{"formula": "hydroxylated (001) surface of anatase TiO2 with 4.7 terminal OH groups per nm²", "case": "surface Ti atom (bonded to 5 O, and to O of the adsorbate; 1.7 Å below the adsorbate-free surface's top heavy atom) beside intact adsorbed MoO2Cl2, at a coverage of 0.78/nm²", "xc": "r2SCAN on r2SCAN+rVV10 geometries", "remark": "the real surface's full reconstruction is left out", "Ti Bader charge (ground state) [e]": 2.31, "final-state partial charge on Ti from Bader analysis, including the charge of the core hole [e]": 2.10}